Simulation summary

compound, method, shortest C–Ru bond length between adsorbate and surface [Å], d(C–C) in the adsorbate [Å], d_C–O of the adsorbed species [Å], d_O–H of the adsorbed species [Å]
CCOH on Ru(10-11), rev-vdW-DF2, 2.01, 1.39, 1.34, 0.98